{"compound": "Bi2NiMnO6", "space_group": "C2/c", "method": "r2SCAN+U", "μ_0M_s [T]": 0.50, "measured": "Bi2NiMnO6 (monoclinic double perovskite, C2): saturation moment per atom = 0.41 μB (ceramic, 5 K, magnetic hysteresis loop)"}
{"compound": "Ba2VF6", "space_group": "P21/c", "method": "r2SCAN+U", "μ_0M_s [T]": 0.23}
{"compound": "MnRh3Ga2", "space_group": "P-3m1", "method": "DFT (r2SCAN)", "μ_0M_s [T]": 0.67, "spin polarization P at the Fermi energy [%]": 1}
{"compound": "CsNi2F6", "space_group": "Fd-3m", "method": "r2SCAN+U", "μ_0M_s [T]": 0.27, "spin polarization P at the Fermi energy [%]": 100}